According to r2SCAN+rVV10, rhombohedral CaPbTi2O6 [No. 146] has a theoretical least direct gap of 2.69 eV. According to HSE, rhombohedral RbIn(CO3)2 [No. 148] has a theoretical least direct gap of 5.86 eV and a density of 3.73 g/cm³. At the HSE level, tetragonal TlGaCl4 [No. 88] shows a theoretical least direct gap of 5.30 eV. At the HSE level, K3BaVS5 [P63mc] shows a theoretical least direct gap of 0.91 eV. At the r2SCAN+rVV10 level, monoclinic Na2Be3Al2F14 [No. 11] shows a theoretical least direct gap of 7.87 eV. According to HSE, tetragonal TlLa5Te8 [No. 82] has a theoretical least direct gap of 1.90 eV. At the HSE level, TlSbSe2 [C2/c] shows a theoretical least direct gap of 1.52 eV. In experiments on TlSbSe2 (monoclinic, P21), the band gap is 0.82 eV (single crystal). According to HSE, cubic SiN2 [No. 205] has a theoretical least direct gap of 7.33 eV.